First-principles data

| crystal | space group | method | remark | bulk elastic modulus [GPa] |
|---|---|---|---|---|
| In2Zn2MgSe6 | P1, no. 1 | PET-OMat-S+D3(BJ) (machine-learned potential) | - | 39 |
| LuLaS3 | Cmcm, no. 63 | PBEsol | - | 81 |
| BiLiOSe | P4/nmm, no. 129 | rVV10 | - | 63 |
| Zr4V4Al3Ga | Amm2 | r²SCAN | - | 132 |
| Pb2CdSe3 | P-3m1 | LDA | - | 65 |
| ScCsS2 | R-3m, no. 166 | SevenNet-l3i5 (machine-learned potential) | - | 47 |
| Al3Nb | P4/mmm, no. 123 | PBEsol | - | 110 |
| ordered Al0.5Ga0.5N | Cm, no. 8 | PBEsol | - | 196 |
| AgCuBeSiS4 | I-4, no. 82 | PBEsol | - | 87 |
| Mg6S5Se | P-3m1, no. 164 | MACE-MPA-0 (machine-learned potential) | - | 72 |
| Ga2Fe | Fm-3m, no. 225 | PBEsol | not the ground state; doubtful | 129 |
| CsMg2GaSe4 | I-42m | PBEsol | - | 36 |
| AuLa2 | P-3m1, no. 164 | PBEsol | - | 32 |
| Ca2H2O2ClBr | P3m1 | PBEsol | - | 44 |
| La2OCl | R-3m, no. 166 | HSE06 | - | 68 |
| AuIrBa2N | P4/mmm, no. 123 | HSE06 | - | 69 |
| ordered Cs2MgSn0.5Si0.5 | Amm2, no. 38 | LC-ωPBE+SOC | - | 14 |
| CuCNTe | P6_3mc, no. 186 | PBEsol | - | 43 |
| Zn2Pt2Ba | I4/mmm, no. 139 | PBEsol | - | 94 |
| GaAl2PAs2 | Imm2 | PET-OMAD-S (machine-learned potential) | - | 71 |
| ordered Mg2Ge0.5Sn0.5 | R-3m, no. 166 | LDA | - | 51 |
| CdScCsCl6 | P312, no. 149 | LDA | - | 20 |
| AlGaInP3 | Imm2, no. 44 | PET-OMAD-S+D3(BJ) (machine-learned potential) | - | 80 |
| Ca2Pd2Ru2Si3Ge | C2 | PBEsol | - | 125 |